crystal  symmetry  case  method  remark  result
LaScB2O6  R-3  electrons  r²SCAN + spin-orbit coupling  The electrons are so heavy that they may hop rather than move in bands, which the calculation assumes  Seebeck coefficient at 600 K (doping 1e+18 per cm³) -885 μV/K; Seebeck coefficient at 600 K (doping 1e+19 per cm³) -687 μV/K; Seebeck coefficient at 600 K (doping 1e+20 per cm³) -488 μV/K; Seebeck coefficient at 600 K (doping 1e+21 per cm³) -290 μV/K
CuRb3O2  P21/c  electrons  HSE06 + spin-orbit coupling  -  highest power factor over relaxation time (300 K) 3.5 ×10¹⁰ W/(m K² s); highest power factor over relaxation time (600 K) 9.9 ×10¹⁰ W/(m K² s); highest power factor over relaxation time (900 K) 17 ×10¹⁰ W/(m K² s)
AgCu2NbSe4  P-42m  at 600 K  r²SCAN+rVV10  -  cubic forces at classical thermal displacements percent of harmonic 28; four phonon percent of heat carrying phonons scattering 28; tunnelling percent of conductivity 5
ordered Mg0.75Hg0.25Se  P-43m  -  r²SCAN and r²SCAN+rVV10  -  highest polar longitudinal frequency 329 cm-1
Rb2NaRhF6  Fm-3m  -  DFT-r2SCAN  without LO-TO splitting  highest zone-center phonon 547 cm⁻¹
SnCdCu2SeS3  Cm  holes  r²SCAN + spin-orbit coupling  The undoped crystal's own electrons and holes change the coefficient by 10 μV/K or more up to 10¹⁸ per cm³ at 300 K, up to 10¹⁹ at 600 K and up to 10²⁰ at 900 K, and the second set's often at heavier doping and lower temperature too. Those values, of which some even have their sign reversed, hang on the gap, and on giving electrons and holes the same relaxation time. r2SCAN usually makes a gap too narrow. HSE06 gives these bands a gap of 0.97 eV  Seebeck coefficient at 900 K (doping 1e+18 per cm³) -81 μV/K; Seebeck coefficient at 900 K (doping 1e+19 per cm³) -6 μV/K; Seebeck coefficient at 900 K (doping 1e+20 per cm³) 306 μV/K; Seebeck coefficient at 900 K (doping 1e+21 per cm³) 173 μV/K
BiAlIrO6  P-31c  at 300 K  DFT-r2SCAN  -  lattice thermal conductivity within one 100 nm grain (a) 3.7 W/(m K); lattice thermal conductivity within one 100 nm grain (b) 3.7 W/(m K); lattice thermal conductivity within one 100 nm grain (c) 3.1 W/(m K)
Ca5Ge3O11  P-1  -  DFT-r2SCAN  -  rms displacement at 298 K (Ca, a) 0.093 Å; rms displacement at 298 K (Ca, b) 0.090 Å; rms displacement at 298 K (Ca, c) 0.093 Å; rms displacement at 298 K (Ge, a) 0.075 Å; rms displacement at 298 K (Ge, b) 0.074 Å; rms displacement at 298 K (Ge, c) 0.069 Å